- As1 Ir1 Mg1 (space group Pnma): r2SCAN meta-GGA EFG Vzz (Ir) 14.5 ×10²¹ V/m², EFG asymmetry parameter η at the Ir site 0.78
- Pd2Si/Cd2SeTe(001) Schottky junction: r2SCAN with HSE06 band edges (remark: this method failed a lab check: a barrier's change between two contacts on one III–V crystal; this method failed a lab check: a barrier's change between two nitrides or other such compounds on Si or Ge) Ec − EF at the interface -0.02 eV
- Al8 Lu1 Mn4 (space group I4/mmm): r2SCAN with spin–orbit coupling Mn orbital moment for magnetization along the c axis 0.023 μ_B, Mn orbital moment for magnetization along the a axis 0.016 μ_B
- ordered SnSe0.5S0.5 (space group Pmn2_1): HSE06 with spin–orbit coupling Seebeck coefficient Sa of the undoped material at 600 K -5 μV/K
- Ag3 F7 Fe1 (space group Cm): r2SCAN+U shifted to the HSE06 gap coefficient of direct absorption for 589 nm light 17 per μm
- Bi2WO6 (space group Pca21), Pb on Bi's site, site 4a at 0.02 0.08 0, in the growth that favours it most: r2SCAN with HSE06 band edges E_f(q = +1, EF = E_VBM) -0.14 eV
- Ce1 Cu2 La1 O2 Te2 (space group Pm): r2SCAN meta-GGA net magnetic moment μ 0.12 μB per atom
- D023 hafnium trialuminide (space group I4/mmm), holes: r2SCAN with spin–orbit coupling (remark: The undoped crystal's own electrons and holes change the coefficient by 10 μV/K or more up to 10²¹ per cm³ at 300 K, up to 10²¹ at 600 K and up to 10²¹ at 900 K, and the second set's often at heavier doping and lower temperature too. Those values, of which some even have their sign reversed, hang on the overlap, and on giving electrons and holes the same relaxation time) Seebeck coefficient at 600 K and a carrier concentration of 1e+18 cm⁻³ -1 μV/K, Seebeck coefficient at 600 K and a carrier concentration of 1e+19 cm⁻³ -1 μV/K, Seebeck coefficient at 600 K and a carrier concentration of 1e+20 cm⁻³ -1 μV/K
- As2 Ge3 Te6 (space group R-3m), holes: r2SCAN with spin–orbit coupling (remark: The undoped crystal's own electrons and holes change the coefficient by 10 μV/K or more up to 10¹⁸ per cm³ at 300 K, up to 10¹⁹ at 600 K and up to 10²⁰ at 900 K, and the second set's often at heavier doping and lower temperature too. Those values hang on the gap, and on giving electrons and holes the same relaxation time. r2SCAN usually makes a gap too narrow) Seebeck coefficient at 900 K and a carrier concentration of 1e+18 cm⁻³ 25 μV/K, Seebeck coefficient at 900 K and a carrier concentration of 1e+19 cm⁻³ 47 μV/K, Seebeck coefficient at 900 K and a carrier concentration of 1e+20 cm⁻³ 173 μV/K, Seebeck coefficient at 900 K and a carrier concentration of 1e+21 cm⁻³ 108 μV/K
- Co5 Fe3 (space group Imm2): r2SCAN with spin–orbit coupling magnetocrystalline anisotropy K 0.013 MJ/m³, magneto-crystalline anisotropy energy E_MCA 0.0009 meV per magnetic atom
- SnSe2 (tin diselenide) (space group I-42d): r2SCAN+rVV10 square root of the per-axis mean-square displacement (MSD) of Sn at 0 K 0.042 Å, square root of the per-axis mean-square displacement (MSD) of Se at 0 K 0.051 Å
- Au1 Zn8 Zr3 (space group R3m): r2SCAN meta-GGA ΘCW 251 K, spin-wave exchange stiffness D 450 meV Å², exchange constant A 1.6 pJ/m
- BaAg2AsS4 (space group I222): r2SCAN+rVV10 atomic volume 23.9 Å3/atom
- Si3N4(10-10) (P31c)/ZnAs(010) (Pbca) heterointerface: r2SCAN+rVV10 with HSE06 band edges valence band lineup (Si3N4 measured from ZnAs) -2.06 eV, conduction band lineup (Si3N4 measured from ZnAs) 3.17 eV
- Al2 C1 Ir1 Ta3 (space group Fd-3m): r2SCAN meta-GGA abs(CQ) for Ir 200 MHz, highest NQR transition frequency for Ir 100 MHz
- Y6Pt2AsSe3 (space group C2/m): r2SCAN meta-GGA Drude plasma frequency 1.57 eV, r.m.s. Fermi speed 3.08 ×10⁵ m/s, ρλ 69.0 ×10⁻¹⁶ Ω m², minimum plasma frequency 1.07 eV, maximum plasma energy ħω_p 2.24 eV, resistivity × MFP along the best axis 37.6 ×10⁻¹⁶ Ω m²
- As1 Hg1 O6 V1 (space group P312): r2SCAN meta-GGA EFG Vzz (As) 0.074 ×10²¹ V/m², abs(CQ) for As 0.558 MHz, highest NQR transition frequency for As 0.279 MHz
- skutterudite iridium triphosphide (space group Im-3), O dopant on a P site (O_P): HSE06 hybrid DFT acceptor ionization energy (-/0) 0.08 eV, transition level ε(-/0) measured down from the CBM 0.64 eV
- Au2 Pd1 Zn8 (space group Imm2): r2SCAN meta-GGA EFG Vzz (Au) 11.9 ×10²¹ V/m², EFG asymmetry parameter η at the Au site 0.98
- Ag1 Co1 Pd2 (space group P4/mmm): r2SCAN with spin–orbit coupling magnetocrystalline anisotropy K 2.27 MJ/m³, magneto-crystalline anisotropy energy E_MCA 0.84 meV per magnetic atom
- La8Ir3Te4S (space group R-3m), 193Ir Mössbauer spectrum: r2SCAN+rVV10 Mössbauer quadrupole splitting of iridium -1.36 mm/s, EFG Vzz (Ir) -8.77 ×10²¹ V/m², EFG asymmetry parameter η at the Ir site 0.14
- Mn5Co4Ru (space group P4/mmm): r2SCAN with spin–orbit coupling magnetocrystalline anisotropy K 0.16 MJ/m³, magneto-crystalline anisotropy energy E_MCA 0.013 meV per magnetic atom, μ₀H_a 0.21 T, hardness parameter κ 0.24, theoretical (BH)_max 288 kJ/m³
- ZrO2 (zirconium dioxide) (space group P4_2/nmc), interstitial Zn (Zn_i) diffusion, tetragonal, +2 charge state: HSE06 hybrid DFT (remark: r2SCAN's barrier changed by +0.35 eV from the smaller supercell to the larger, so it may not be converged in the cell's size; With this defect the whole of the smaller supercell can distort from the tetragonal structure, and fall in r2SCAN by 0.3 eV) migration barrier for 3D diffusion 2.44 eV
- Au2 Rh2 Y5 (space group Cmce), 197Au Mössbauer spectrum: r2SCAN meta-GGA Mössbauer quadrupole splitting of gold -1.82 mm/s, EFG Vzz (Au) -17.0 ×10²¹ V/m², EFG asymmetry parameter η at the Au site 0.24
- Mg2Zr3NiIr2Al (space group Amm2), 193Ir Mössbauer spectrum: r2SCAN meta-GGA Mössbauer quadrupole splitting of iridium 5.02 mm/s, EFG Vzz (Ir) 31.6 ×10²¹ V/m², EFG asymmetry parameter η at the Ir site 0.43
- Ag2 Eu1 Te2 (space group P-3m1): r2SCAN+U ΘCW 3.4 K
- C12H7CeN2O7 (space group Cc): HSE06 hybrid DFT calculated electronic band gap 2.28 eV
- Fe1 Ir2 Rh2 (space group Immm): r2SCAN meta-GGA EFG asymmetry parameter η at the Fe site 0.08, EFG Vzz (Ir) -4.97 ×10²¹ V/m², EFG asymmetry parameter η at the Ir site 0.68
- Au2 S3 Si1 (space group Cmc2_1), 197Au Mössbauer spectrum: r2SCAN+rVV10 Mössbauer quadrupole splitting of gold -4.36 mm/s, EFG Vzz (Au) -40.1 ×10²¹ V/m², EFG asymmetry parameter η at the Au site 0.39
- RbAgRuF6 (space group P312): r2SCAN meta-GGA average QTAIM charge of Rb 0.94 e, average QTAIM charge of Ag 0.82 e, average QTAIM charge of Ru 2.20 e, average QTAIM charge of F -0.66 e
- YAG garnet, Mo dopant on an Al site (Mo_Al), 16a site (0, 0, 0), most favorable growth conditions for the defect: r2SCAN with HSE06 band edges (remark: further charges may be stable) formation energy ΔEf with the Fermi level at the center of the bandgap 0.58 eV
- Fe1 Rh3 Ti8 (space group P4/mmm): r2SCAN with spin–orbit coupling magnetocrystalline anisotropy K 0.070 MJ/m³, magneto-crystalline anisotropy energy E_MCA 0.079 meV per magnetic atom